First-principles data

Formula	Space group	Case	Theory	Remark	Shortest F-Ta interatomic distance [Å]	Shortest F-N interatomic distance [Å]	d(F–V_Ta) with the vacancy at the nearest ideal Ta site [Å]
Ta5N6	P63/mcm	F migration by the interstitial mechanism, at the highest saddle for diffusion in three dimensions, F next to 2 Ta and 4 N, host Ta displaced off the lattice sites	r²SCAN	the real crystal is probably full of vacancies, unlike this ideal one	1.90	2.19	0.34